First-principles data

- ordered Si0.5Sn0.125Ge0.375 (space group P-43m, #215): GFN1-xTB (tight binding) B_0 76 GPa
- Zn2SnSiN4 (space group Pc): PET-OMAD-S (machine-learned potential) B_0 166 GPa
- AlIn2As2Sb (space group P3m1, #156): DFT (LDA) B_0 57 GPa
- AlInGa2Sb4 (space group P-42m): DFT-PBEsol B_0 49 GPa
- ordered HgTe0.25S0.75 (space group P-43m, #215): PBEsol+D3(BJ) B_0 60 GPa
- ordered Cd0.5Zn0.5S0.75Te0.25 (space group P3m1, #156): DFT-PBE B_0 52 GPa
- ordered Al0.75In0.25P (space group P-43m, #215): GFN1-xTB (tight binding) B_0 69 GPa
- Ta3Hf2C5 (space group I4/mmm, #139): MACE-MPA-0 (machine-learned potential) B_0 339 GPa